Computed values

1. MgS2O6F2 (space group P-3), at T = 300 K: r²SCAN+rVV10 thermal-conductivity-weighted median phonon group velocity 2.4 km/s
2. V4Cr3 (space group R-3m): r2SCAN (remark: The state that began with all its spins parallel has lost its moments, and lies 16 meV per spin above this order in r2SCAN, which is far less than parallel spins do in the model. So its spins don't follow the model, and none of these values can be relied on) antiferromagnetic transition temperature 775 K, spin wave (SW) bandwidth WSW 688 meV
3. Ba6Rh2Pd (space group P-31m): r2SCAN minimum Ba–Rh interatomic distance 3.07 angstrom, minimum Ba–Pd interatomic distance 3.27 angstrom
4. L21 Mn2TiAl: r2SCAN longitudinal sound velocity vL 6.06 km/s, shear sound velocity 3.78 km/s, average sound velocity 4.17 km/s, TD 523 K
5. GeO2 (space group Ama2), at T = 600 K: r2SCAN ω at 50% κph accumulation (100 nm grains) 70 cm⁻¹, ω at 90% κph accumulation (100 nm grains) 207 cm⁻¹
6. CaIrPdGa2 (space group P4/nmm): r2SCAN Ir quadrupolar coupling constant CQ (absolute value) 231 MHz, frequency of the uppermost Ir NQR line 116 MHz
7. F-43m SiC(111)B on I41/amd GdVO4(110): r²SCAN+rVV10 work of separation 1.44 J/m², shortest interatomic distance across the interface 1.65 angstrom, interfacial dipole 0.00 eV
8. matlockite-type LaOCl, based on the r2SCAN crystal structure: G0W0 from PBE calculated bandgap energy 6.3 eV
9. V2RuIr (space group Amm2): r2SCAN electric field gradient asymmetry η at the ruthenium nucleus 0.63, Vzz at the Ir nucleus -4.09 ×10²¹ V/m², electric field gradient asymmetry η at the iridium nucleus 0.96
10. Sc5Co2IrIn2 (space group P4/mbm), Mössbauer hyperfine parameters of 193Ir: r2SCAN Ir Mössbauer ΔEQ -1.93 mm/s, Vzz at the Ir nucleus -12.5 ×10²¹ V/m², electric field gradient asymmetry η at the iridium nucleus 0.03
11. Cd2GeSiAs4 (space group I-4), O(As) defect: HSE06 (remark: further charges may be stable) charge-state transition level (+/-) referenced to the VBM 0.47 eV, charge-state transition level (+/-) under the CBM 0.53 eV
12. CuInZrSe2S (space group Cmcm), electrons in the conduction band: r²SCAN+SOC (remark: The undoped crystal's own electrons and holes change the coefficient by 10 μV/K or more up to 10¹⁹ per cm³ at 600 K and up to 10¹⁹ at 900 K, and the second set's often at heavier doping and lower temperature too. Those values hang on the gap, and on giving electrons and holes the same relaxation time. r2SCAN usually makes a gap too narrow. HSE06 gives these bands a gap of 0.79 eV) Seebeck coefficient (1e+18 cm⁻³ doping, 900 K) -17 uV/K
13. ilmenite-type MgTiO3, based on the r2SCAN crystal structure: G0W0 and the Bethe-Salpeter equation, for the lowest exciton, which may be dark or indirect calculated optical band gap energy 4.66 eV; vs experimental value: band gap 3.7 eV (298 K)
14. MgCuP (space group Pnma), O(P) defect: HSE06 charge-state transition level (+/0) referenced to the VBM 0.27 eV, donor ionization energy (+/0) 0.23 eV, acceptor ionization energy (0/-) 0.36 eV, charge-state transition level (0/-) under the CBM 0.13 eV
15. NaTa3O8 (space group Ibam), Mn(Ta) defect, 8j site at (0.24, 0.26, 0): r²SCAN with HSE06 band edges charge-state transition level (2+/+) referenced to the VBM 0.56 eV, charge-state transition level (2+/+) under the CBM 3.67 eV
16. TlHgAsS3 (space group Cmce): HSE06+SOC intrinsic a-axis conductivity normalised by the relaxation time τ at 900 K 1.8e-05 ×10¹⁸ per Ω m s, ratio of b-axis electrical conductivity to relaxation time at 900 K without doping 1.3e-05 ×10¹⁸ per Ω m s, intrinsic σ/τ along c at 900 K 4.1e-05 ×10¹⁸ per Ω m s
17. amorphous Ge69Bi24Al7 oxide: r2SCAN (remark: a learned potential made the glass) static k value 10.614
18. R-3m Bi2GeTe4(0001) on R-3m SrUO4(01-12): r²SCAN+rVV10 with HSE06 band edges (remark: this method missed its lab check) band offset CBM(Bi2GeTe4) − CBM(SrUO4) -1.51 eV
19. YMn3Ni2 (space group Amm2): r2SCAN plasma energy ħω_p 2.63 eV, rms electron group velocity at EF 2.65 ×10⁵ m/s, resistivity–mean free path product (ρλ) 21.1 ×10⁻¹⁶ Ω m², minimum plasma frequency 2.17 eV, max. plasma freq. 3.18 eV, product of resistivity and electron mean free path along the most favourable axis 14.9 ×10⁻¹⁶ Ω m²
20. FeRh2Ir2 (space group Immm): r²SCAN+SOC magnetocrystalline anisotropy constant 1.01 MJ/m³, MAE 0.43 meV per magnetic atom
21. baddeleyite-type TiO2, Al(Ti) defect, under the most favorable growth conditions for the defect: r²SCAN with HSE06 band edges defect formation energy with EF halfway between the VBM and CBM 1.02 eV
22. Sc3Au2Hg3 (space group P-62m): r2SCAN Vzz at the Au nucleus 10.4 ×10²¹ V/m², electric field gradient asymmetry η at the gold nucleus 0.00
23. chalcopyrite CuAlSe2 (space group I-42d): r2SCAN (remark: signs depend on the cell's orientation) second-harmonic generation coefficient d14 1.92 pm/V
24. TaCrPt2 (space group P4/mmm): r²SCAN+SOC magnetocrystalline anisotropy constant 1.60 MJ/m³, MAE 0.60 meV per magnetic atom, μ₀H_a 9.0 T, dimensionless magnetic hardness (κ) 3.16, theoretical maximum energy product 40 kJ/m³